Calculations on PtHfS4 (space group #10) with r2SCAN+rVV10 yield a lowest ω_opt(Γ) (< 0 if imaginary) of -67.41 cm^-1.

With SevenNet-0 (machine-learned potential), we obtain for Ru2TaTi (space group #225) a lowest ω_opt(Γ) (< 0 if imaginary) of 69.03 cm^-1.

With GGA-PBEsol, we obtain for InAgPdMn (space group #216) a lowest ω_opt(Γ) (< 0 if imaginary) of 108.3 cm^-1.

Calculations on Ta2Si3C5 (space group #160) with MACE-MPA-0 (machine-learned potential) yield a lowest ω_opt(Γ) (< 0 if imaginary) of 38.64 cm^-1.

With r²SCAN, we obtain for TiGe (space group #194) (on the lattice of SnGe) a lowest ω_opt(Γ) (< 0 if imaginary) of 96.06 cm^-1.

Calculations on HgZn3Te4 (space group P3m1) with Stillinger-Weber (force field) yield a lowest ω_opt(Γ) (< 0 if imaginary) of 31.57 cm^-1.

Calculations on Ag2HgBi (space group F-43m) with GGA-PBEsol yield a lowest ω_opt(Γ) (< 0 if imaginary) of 50.51 cm^-1.

Calculations on CuAuTl2O2 (space group #12) with PBE+U+D4 (remark: doubtful: it relaxed to a cell whose proportions differ from the given one's by over 8%) yield a lowest ω_opt(Γ) (< 0 if imaginary) of 40.62 cm^-1.

Calculations on ordered Hg0.5Zn0.5Se (space group #160) (-1% biaxial strain in the (0001) plane) with GGA-PBEsol yield a lowest ω_opt(Γ) (< 0 if imaginary) of 30.32 cm^-1.

Calculations on ordered In0.5Sc0.5N (space group #156) (on the lattice of InAlN2) with GGA-PBEsol yield a lowest ω_opt(Γ) (< 0 if imaginary) of 79.76 cm^-1 and a relative permittivity ε_r (electronic contribution, averaged over directions) of 6.494.

With GGA-PBEsol, we obtain for TlAgZrMg (space group #216) a lowest ω_opt(Γ) (< 0 if imaginary) of 96.49 cm^-1.

Calculations on Ta2F (space group Fmmm) with PET-MAD-S 1.6 (machine-learned potential) yield a lowest ω_opt(Γ) (< 0 if imaginary) of 89.06 cm^-1.

Calculations on ZnCdMg2O4 (space group #123) (+3% biaxial strain in the (001) plane, other dimensions held) with GGA-PBEsol yield a lowest ω_opt(Γ) (< 0 if imaginary) of -30.49 cm^-1.

Calculations on WTiK2O6 (space group #123) with SevenNet-0 (machine-learned potential) yield a lowest ω_opt(Γ) (< 0 if imaginary) of -320.7 cm^-1.

Calculations on CuBe2H6 (space group #21) with PET-MAD-S 1.6 (machine-learned potential) yield a lowest ω_opt(Γ) (< 0 if imaginary) of 155.2 cm^-1.

Calculations on SnPbSi14 (space group P-42m) with PET-OMat-S (machine-learned potential) yield a lowest ω_opt(Γ) (< 0 if imaginary) of 65.50 cm^-1.

Calculations on wurtzite GaN with GFN1-xTB (tight binding) yield a lowest ω_opt(Γ) (< 0 if imaginary) of 97.18 cm^-1.

With GGA-PBEsol, we obtain for PtMo (space group #123) (on the lattice of CoPt) a lowest ω_opt(Γ) (< 0 if imaginary) of 210.7 cm^-1.

Calculations on NiSi (space group #59) with r²SCAN yield a lowest ω_opt(Γ) (< 0 if imaginary) of 181.4 cm^-1.

With rVV10, we obtain for GeIn3SbSe7 (space group #156) a lowest ω_opt(Γ) (< 0 if imaginary) of -71.94 cm^-1.

With EAM (force field), we obtain for FeCoPd (space group Pmm2) a lowest ω_opt(Γ) (< 0 if imaginary) of 68.43 cm^-1.

Calculations on Ga3In4P2As5 (space group #160) with MACE-MPA-0 (machine-learned potential) yield a lowest ω_opt(Γ) (< 0 if imaginary) of 26.61 cm^-1.

With MACE-MPA-0 (machine-learned potential), we obtain for ordered PbTe0.5Se2.5 (space group #15) a lowest ω_opt(Γ) (< 0 if imaginary) of -85.49 cm^-1.

Calculations on Os2ThSi2 (space group #139) with r²SCAN yield a lowest ω_opt(Γ) (< 0 if imaginary) of 96.33 cm^-1.

Calculations on a nanosheet of CoBr2 with DFT-LDA yield a lowest ω_opt(Γ) (< 0 if imaginary) of 92.03 cm^-1.

Calculations on Ti2CaBaO6 (space group #123) (+1% biaxial strain in the (001) plane) with GGA-PBEsol yield a lowest ω_opt(Γ) (< 0 if imaginary) of -181.9 cm^-1.

With SevenNet-l3i5 (machine-learned potential), we obtain for BaSn3 (space group Pm-3m) a lowest ω_opt(Γ) (< 0 if imaginary) of -65.39 cm^-1.

Calculations on AlCd3Ni3As (space group #25) with SevenNet-0 (machine-learned potential) yield a lowest ω_opt(Γ) (< 0 if imaginary) of 38.92 cm^-1.

With optB88-vdW, we obtain for ordered InTe0.5Se0.5 (space group #160) a lowest ω_opt(Γ) (< 0 if imaginary) of 34.76 cm^-1.

With GGA-PBEsol, we obtain for Al2AsSb (space group R3m) (+2% uniaxial strain along [11-20]) a lowest ω_opt(Γ) (< 0 if imaginary) of 55.32 cm^-1.

Calculations on RuTaCN (space group #123) with PET-MAD-S 1.6 (machine-learned potential) yield a lowest ω_opt(Γ) (< 0 if imaginary) of -140.4 cm^-1.

With PET-OMat-S (machine-learned potential), we obtain for ordered Hf0.5Zr0.5N (space group #12) a lowest ω_opt(Γ) (< 0 if imaginary) of 108.6 cm^-1.